First-principles data

According to Ziman's formula (on r2SCAN's electron-phonon coupling, with PBEsol's spin-orbit correction), Ta3Cr8Al [P3m1] has a phonon-limited TCR at 300 K (r2SCAN, including any SOC correction) of 0.397 % per K.
According to DFT-r2SCAN, NbZn2Al [P4/mmm] has a modulus of elasticity in shear of 93 GPa and a Young modulus of 227 GPa.
At the DFT-r2SCAN level, Sn5As6 [R-3m] shows an E_f of 0.0 eV/atom.
At the an optimally tuned hybrid (PBE-based) level, BeTe [F-43m] shows a short-range HFX fraction α_SR (tuned) of 35.2 % and a spread of the WF selected for tuning of 2.81 Å².
At the a learned potential, on a structure that the potential relaxed and DFT didn't level, Zr2Te [P4/nmm] shows a MLIP-relaxed volume (no DFT relaxation) of 24.23 A^3/atom, a formation energy from a machine-learning potential on its own relaxed structure without DFT relaxation of -0.673 eV/atom and a machine-learned force field energy above the hull of competing phases (MLFF-optimised geometry, not optimised by DFT) of 85 meV atom⁻¹.
At the r2SCAN+rVV10 level, NaAlSb4 [Pnma] (temperature: 300) shows a κ_ph ∥ c (300 K, BTE, r2SCAN) of 0.47 W m-1 K-1.
At the DFT-r2SCAN level, the (201) surface of Ga8Sn2O15 [C2/c] shows a surface formation energy of 0.1 J m⁻².
At the Ziman's formula (on r2SCAN's electron-phonon coupling, with PBEsol's spin-orbit correction) level, Mg2TaN2 [P63/mmc] (spin-orbit: if heavy) shows a phonon-limited TCR at 300 K (r2SCAN, including any SOC correction) of 0.434 % per K.
According to Meep, on r2SCAN with the gap of HSE06, Bi2O2Te [P-3m1] has an extinction ratio of the wire-grid polariser at a wavelength of 365 nm of 39.9 dB and a transmission of the wire grid at 365 nm of 62 %.
According to DFT-r2SCAN, B2P2O7F2 [P-3] has an ε_∞ of 2.36, a lowest optical phonon frequency at Γ of 128 cm⁻¹ and a wavenumber of the highest vibrational mode at the Brillouin zone center with TO–LO splitting of 1429 cm⁻¹.
At the DFT-HSE06 level, LiPtRhO4 [Imma] shows a calculated E_g (direct) of 2.82 eV.
According to DFT-r2SCAN, Na2Au2Zn [I4/mmm] has a cell volume per atom of 24 A^3/atom.
According to DFT-HSE06, RbBaYWO6 [P42/mmc] has a calculated E_g (direct) of 3.89 eV.
According to DFT-r2SCAN, Sr2LaAlGe2O9 [C2/c] has a K_0 of 77 GPa.
According to vdW-DF3-opt2, Y2Te3 [Pnma] (no spin) has an E_f of -1.5 eV/atom.
At the r2SCAN with independent particles and HSE06's gap, at long wavelengths level, K2Ti2O5 [C2/m] (gap: HSE06, wavelength: 589, thickness: 500) shows an independent-particle refractive index in the long-wavelength limit of 1.83 and a zero-frequency birefringence at the independent-particle level of 0.132.